compound	space group	theory	formation energy [eV per atom]
Hf2RuN3 (hafnium ruthenium nitride)	I4/mmm, #139	hybrid DFT (HSE06)	-1.18